Simulation summary

Th3Tl5 (space group Cmcm, No. 63)
functional: r2SCAN
hyperbolic spectral bandwidth Δ(ħω): 0.00 eV
average interband contribution to Im(ε) in the 800–2500 nm range: 46

Hf2NiP2 (space group P63/mmc, No. 194)
functional: r2SCAN
optical reflectivity R at 450 nm: 52 %
optical reflectivity R at 550 nm: 53 %
optical reflectivity R at 633 nm: 51 %
optical reflectivity R at 650 nm: 52 %

Cs2Ag2BaCl6 (space group C2/m, No. 12)
functional: r2SCAN
r2SCAN band gap before spin-orbit correction: 3.55 eV

C10H4Cl2N4S4 (space group P21/c, No. 14)
functional: r2SCAN+rVV10
formation energy: 0.12 eV per atom